Simulation summary

[B2GP-PLYP-D3(BJ)//ωB97X-D3(BJ)] gas-phase dissociative ionization e⁻ + Se(SiMe3)Cl → Se(SiMe3)⁺ + Cl + 2 e⁻ (remark: not checked against measurements): Eth (thermochemical, 0 K) = 10.96 eV
[PBEsol (partly with r2SCAN force constants) + T-matrix and Boltzmann transport] zinc-blende InP [F-43m, No. 216], Au_In, charge state 0, 2 unpaired spins, defect concentration 1e20 cm⁻³ (remark: the same calculation in r2SCAN missed its lab check; leaves out scattering by the defect's spin or reorientation; from a small supercell, whose images affect the defect strongly; sensitive to a small gap between the defect's levels): κL (300 K, defect mass perturbation only) = 26.2 W m-1 K-1, κL (300 K, defect IFC perturbation only) = 15.7 W m-1 K-1
[rev-vdW-DF2] AlBr adsorbed on Al₃Sc(111) exposing both Al and Sc atoms: ΔZPVE on adsorption = 0.04 eV, net atoms-in-molecules (AIM) charge of the adsorbate = -0.18 e, ΔΦ upon adsorption (1 adsorbate per 1.16 nm²) = 0.48 eV, highest harmonic vibrational frequency of the adsorbate = 433 1/cm
[HSE06 ΔSCF] SiO2 on Si(001) under 1.5% biaxial tension, O atom (bonded to 2 Si at 1.62 to 1.69 Å with an angle of 120°; 3.3 Å from the defect's centre; 0.5 Å into the Si from the interface) at a Si dangling bond (backed by three Si, a model of the Pb1 centre) (charge +1; 1.4 Å into the Si from the interface) in a stack (remark: atoms' shifts narrowly missed their lab check; one small model of the interface; includes this model's interface dipole): O 1s BE shift (reference: mean peak position inside the amorphous SiO₂, defect absent) = -1.01 eV
[ωB97M-V/SMD//B3LYP-D4] intermediate in the aqueous cleavage of the Si-H bond of SiH(SiH3)2-H (a cluster model of silicon) by HF2⁻, 6 further explicit waters, etchant at 1 mol/L, associative path; at this point: adduct: WBI(Si–H_leaving) = 0.88, IAO net charge q(Si) of the central atom = 0.53 e, q_IAO(leaving H) = -0.19 e, Wiberg bond order (WBO) of the new silicon–fluorine bond = 0.29
[RPBE//r2SCAN+rVV10] initially clean Al(100) after adsorption of 0.8 H atoms per nm², surface unit cell of 1.27 nm² (remark: r2SCAN+rVV10 missed its lab check on level shifts): φ = 4.23 eV, work-function difference, modified minus unmodified surface = -0.01 eV
[RPBE//r2SCAN+rVV10] otherwise clean Si(001)-2×1, reaction GeH3* → GeH2* + H* (decomposition of an adsorbed fragment; the group's H moves to a surface Si atom that is bonded to its site, and its Ge atom bonds to a surface Si atom that is bonded to its site) at neighbouring atoms of two dimers in one row (Si-GeH3 and Si-H), 2.36 nm² cell (remark: r2SCAN+rVV10 missed its lab check on barriers; a state with two lone dangling bonds may have a lower, spin-polarized form; the path was followed in a higher electronic state): activation energy = 0.40 eV, ΔE‡_rev = 0.48 eV
[rev-vdW-DF2] Rh(cyclo[CCHCHCHCH])(C2H4)2 adsorbed on Al/Rh-terminated RhAl(110): net atoms-in-molecules (AIM) charge of the adsorbate = -1.46 e, ΔΦ upon adsorption (1 adsorbate per 1.77 nm²) = -0.49 eV, highest harmonic vibrational frequency of the adsorbate = 3129 1/cm
[PBE0-D3(BJ)//ωB97X-D3(BJ)] dissociative electron ionisation of an isolated WClBr₃ molecule into WBr₃⁺, atomic chlorine and 2 outgoing electrons (remark: not checked against measurements; a ground state's spin is unsure): Eth (thermochemical, 0 K) = 11.86 eV
[HSE06-D3(BJ)//r2SCAN+rVV10] amorphous InGaZnO4 with 6.9 OH per nm², reaction O-[C3H9Si]* + MoO2Cl2 → O-MoO2Cl* + [C3H9Si]Cl at a full inhibitor layer of (dimethylamino)trimethylsilane (bound by SiMe3(NMe2) + H* → SiC3H9* + C2H7N; 3.4 per nm²), 1.16 nm² cell (remark: not checked against measurements; one patch of a glass that a learned potential made; the slab has a lower form): TS energy relative to separated reactants = 1.73 eV, activation energy Ea referenced to the adsorbed state = 2.15 eV, reaction energy from the separated reactants to the adsorbed products = 1.33 eV, net reaction energy with reactants and products at infinite separation = -0.68 eV
[RPBE] Rh/Rh(111), single adatom at a B-type step with alternating Rh and Ti edge atoms (remark: the same calculation in r2SCAN+rVV10 missed its lab check on barriers; the adatom is metastable, as it's lower once it enters or rearranges the surface; the added element's arrangement is assumed): upper-terrace surface diffusion activation energy, hop mechanism = 0.184 eV, hop barrier for an adatom attached at the step's foot, moving along the step = 0.555 eV, barrier for adatom descent by rolling over the step edge, from the upper-edge site = 0.583 eV, Ehrlich–Schwöbel barrier via hopping (saddle-point energy at the step minus that on the terrace) = -0.090 eV, downhill exchange barrier at the step, from the upper edge = 0.072 eV, ESB for descent by exchange (descent transition state relative to terrace transition state) = -0.601 eV
[harmonic transition-state theory on r2SCAN+rVV10//rev-vdW-DF2] the reaction SiCl4* → SiCl3* + Cl* on Ni/Si-terminated NiSi(010) (axes b < a < c) (remark: the same calculation in rev-vdW-DF2 missed its lab check on barriers): log10 k_fwd (s⁻¹) at 200 °C = 6.9, log10 k_fwd (s⁻¹) at 300 °C = 7.9, log10 k_fwd (s⁻¹) at 400 °C = 8.5, log10 of the reverse rate coefficient in s⁻¹ per surface site at 300 °C, for unit coverages of the reacting species = -4.9, log10 of the probability of reaction per surface impingement from the gas at 300 °C = -4.2
[HISS] 4H-SiC [P63mc], interstitial Rh, net spin 2 μB at charge +1 and 1 μB at charge 0, in a metastable form at charge 0 (remark: the spin is unsure; the carrier changes its orbital on the way; one vibration describes it poorly; such barriers missed their lab check, and real ones can be far lower): activation barrier for capture of an electron at charge +1, Marcus model = 0.09 eV
[r²SCAN] Ru₂Al₃ [I4/mmm, No. 139], Fᵢ, energetically preferred site, F with 3 Al and 1 Ru neighbors, HF as the F source, H₂ released (remark: not checked against measurements): solution energy E_sol excluding zero-point energy = 2.53 eV, E_sol (with ZPE) = 2.47 eV
[r2SCAN+rVV10] HfO₂ glass, one Kr atom, single-cell bottleneck, center-to-nearest-atom distance 1.18 Å in the pristine glass, closest approach 2.43 Å between Kr and O (remark: a learned potential made the glass; bonds of the glass change; the gas only turns or shifts at the saddle; the barrier is only a lower bound for its path; a lower path may be missing): length of the activated jump = 0.6 angstrom, max. net displacement of a matrix atom in the diffusion jump = 1.3 angstrom, migration energy Em for that individual jump from its shallower side, computed with coarser settings = 0.28 eV, migration energy Em for that individual jump from its deeper side, computed with coarser settings = 0.61 eV
[HSE] diamond (C), H_C, charge state +1, H relaxed off-center (remark: from a small supercell, whose images affect the defect strongly): d(H–C) for the nearest C atom among the neighbours of H and of its original site = 1.05 angstrom, k_stretch(H–C) for the C closest to H among those adjacent to it or to its initial site = 35.6 eV/Å², distance r(H–C) for the 2nd to 4th nearest of the C atoms adjacent to H or to its site before relaxation = 1.99 angstrom, H–C stretching force constant for the 2nd to 4th nearest C among the neighbors of H and of its initial site = 1.4 eV/Å²
[ωB97M-V//ωB97X-D3(BJ)] the reactant complex of the gas-phase ligand exchange ZrCl4 + Al(CH3)3 → Zr(CH3)Cl3 + Al(CH3)2Cl, singlet (remark: not checked against measurements): enthalpy relative to the separated reactants at 298 K = -71.4 kJ/mol
[HSE] cubic BAs [F-43m, No. 216], Zr_B (remark: this method missed its lab check on levels): full width at half maximum of the emission band at 300 K for hole capture at charge 0 = 0.28 eV
[one-shot HSE06 on r2SCAN+rVV10 orbitals and geometries] isolated slab with 2 metal-atom layers built from bulk ferroelectric Pca21 ZrO₂ in the (010) orientation, clean slab with relaxed in-plane lattice vectors, areas from the initial (as-cut) cell, polar axis along [001] (remark: not checked against measurements; the film left that phase as it relaxed, and what it became depends on the search): surface excess energy per unit area relative to the parent crystal, averaged over both sides = 0.604 J/m2, energy with respect to the bulk monoclinic (P21/c) phase = 568.1 meV per cation
[ωB97M-V/C-PCM//B3LYP-D4 with no outer waters] the aqueous equilibrium [Ni(H2O)6]²⁺ + C2H3N3 ⇌ [Ni(C2H3N3)(H2O)5]²⁺ + H2O, ligand, in any protonation state: 1,2,4-triazole (remark: the same calculation in ωB97M-V/SMD missed its lab check): lg K for complex formation at 25 °C = 4.3
[PBE0-D3(BJ)//ωB97X-D3(BJ)] the product complex of the gas-phase abstraction TaBr5 + CH3 → TaBr4 + CH3Br, doublet (remark: not checked against measurements; strong spin-orbit coupling is left out): enthalpy relative to the separated reactants at 298 K = -55.5 kJ/mol
[detailed balance with unit sticking on RPBE//rev-vdW-DF2] atomic Cl adsorbed on Al/Ir-terminated IrAl(110) (remark: the same calculation in rev-vdW-DF2 missed its lab check on binding energies): log10 of the rate constant for desorption in s⁻¹ at 200 °C = -15.2, log10 of the rate constant for desorption in s⁻¹ at 300 °C = -10.1, log10 of the rate constant for desorption in s⁻¹ at 400 °C = -6.5
[optB88-vdW//rev-vdW-DF2] SiBr₂Cl₂ adspecies on the Si termination of TaSi₂(10-12) (remark: the same calculation in rev-vdW-DF2 missed its lab check on binding energies): adsorption free energy in the harmonic approximation at 200 °C and 10 Pa = 0.71 eV, adsorption free energy in the harmonic approximation at 300 °C and 10 Pa = 0.97 eV, adsorption free energy in the harmonic approximation at 400 °C and 10 Pa = 1.22 eV
[PBE0-D3(BJ) on r2SCAN+rVV10 geometries] HfSiO₄ glass, one Kr atom, at one cell's limiting aperture, a ring window of 1 Hf, 5 Si and 6 O atoms, centered 1.86 Å from the closest atom of the undeformed glass, nearest contact Kr–O 2.58 Å (remark: not checked against measurements; a learned potential made the glass): permeation energy barrier ΔE_perm (top of the easiest pathway through the glass, with the free gas as zero) = 2.95 eV, diffusion barrier (highest point on the lowest-barrier path through the glass, relative to the lowest-energy site) = 2.79 eV
[HSE06-D3(BJ) on r2SCAN+rVV10 geometries] bilayer MoSe₂ (bottom)/WSSe (top, S-W-Se going up) with stacking sequence AbA BaB, site letters run upward, cations lowercase and anions uppercase, layers constrained to equal in-plane lattice constants (remark: not checked against measurements): electrostatic potential difference (vacuum above minus vacuum below) = 715.8 mV
[rev-vdW-DF2] layer of adsorbed C2H5C5H4 on a Ru(10-11) slab, 1.59 nm² surface supercell (remark: a forced packing, past saturation): WF at 4.4 per nm² = 3.42 eV, mean Bader charge per adsorbate at 4.4 per nm² = -0.60 e
[scalar-relativistic r2SCAN] isolated neutral B–Mg diatomic system, lowest-energy electronic solution found, interaction potential in units of the bare nucleus–nucleus Coulomb energy (remark: not checked against measurements): screening function at an interatomic distance of 0.3 Å = 0.240, screening function at an interatomic distance of 0.35 Å = 0.201, screening function at an interatomic distance of 0.4 Å = 0.167, screening function at an interatomic distance of 0.45 Å = 0.138, screening function at an interatomic distance of 0.5 Å = 0.114, screening function at an interatomic distance of 0.6 Å = 0.0786
[r2SCAN + T-matrix and Boltzmann transport] wurtzite AlN [P63mc], Se on N's site, charge -1, no free-carrier scattering, 1e20 defects/cm³ (remark: this method missed its lab check on dopants that give free carriers; the defect's scattering is probably a little low): average phonon-defect scattering rate at 2 THz due to force-constant changes only = 0.51 ns⁻¹, average phonon-defect scattering rate at 3 THz due to force-constant changes only = 2.8 ns⁻¹, average phonon-defect scattering rate at 4 THz due to force-constant changes only = 10 ns⁻¹, average phonon-defect scattering rate at 6 THz due to force-constant changes only = 120 ns⁻¹, average phonon-defect scattering rate at 8 THz due to force-constant changes only = 170 ns⁻¹, average phonon-defect scattering rate at 12 THz due to force-constant changes only = 140 ns⁻¹
[r2SCAN on r2SCAN+rVV10 geometries] isolated slab of 6 cation layers cut parallel to the (100) plane of β-Ga₂O₃ (space group C2/m), orientation referred to a 12.2 Å × 3.0 Å × 5.8 Å cell, 2×1 periodic cell, after adsorption of 2 NH₃ per 35 Å² on each face (remark: not checked against measurements; some molecules are loosely bound and turn easily; sensitive to the arrangement of H): abs(E_vac(top face) − E_vac(bottom face)) = 0.00 eV
[LAK on r2SCAN geometries] In-Ga-Zn oxide (amorphous, 3:1:1 metal atomic ratio), In atom (neighbours O at 2.09, 2.16, 2.19 and 2.32 Å; nearest metal Zn at 3.16 Å; 2.14 Å from the defect) with the most spin in its sphere at an O vacancy (charge +1; the missing O was bonded to 1 In and 3 Zn; nearest metals In at 2.1 Å, Zn at 2.2 Å, Zn at 2.5 Å, Zn at 2.7 Å and Zn at 3.3 Å) (remark: not checked against measurements; a learned potential made the glass; it may ionize in a larger cell; the isotropic part lacks core polarization; this form is never the stable one in HSE06): isotropic hyperfine constant A_iso of ¹¹⁵In = 4065 MHz, ¹¹⁵In hyperfine interaction along the principal axis of weakest coupling = 4005 MHz, second-strongest principal hyperfine coupling to the indium-115 nucleus = 4014 MHz, largest-magnitude eigenvalue of the In-115 hyperfine matrix = 4175 MHz
[PBEsol at r2SCAN's lattice] α-Al2O3 [R-3c], La on Al's site next to interstitial H, charge +1, C1 symmetry, local vibrational mode: the 2nd highest of 2, a bend or wag of H across its bond to O: harmonic wavenumber = 1217 1/cm
[HSE] charge-compensated Y/Ce co-doped polar orthorhombic Hf₀.₅Zr₀.₅O₂ (Pca2_1) with Y on 6.25% and Ce on 3.12% of cation sites and vacancies on 1.56% of O sites, 0 GPa, Zr₁₅Hf₁₄Y₂CeO₆₃ quasirandom supercell, single configuration: tr(ε^S)/3 (static, relative) = 23.5, static dielectric tensor component ε11 at fixed strain, with 1 along the long axis a = 20.3, ε22^S (static) = 24.6, εcc(0) at fixed strain, c being the polar axis = 25.5